Within ωB97X-D3(BJ), the ligand-exchange pathway from ZrF4 + BCl3 to ZrClF3 + BCl2F in the gas phase is found to have a length of the newly formed Zr–Cl bond in the first product of 2.34 Å, a Mayer bond order of the first product's new zirconium–chlorine bond of 1.04, a Hirshfeld atomic charge of zirconium in product 1 of 0.96 e, a r(B–F) for the bond formed in the second product of 1.32 Å, a Mayer bond index for the B-F bond formed in the second product of 1.27 and a Hirshfeld partial charge q(B) in the second product of 0.25 e.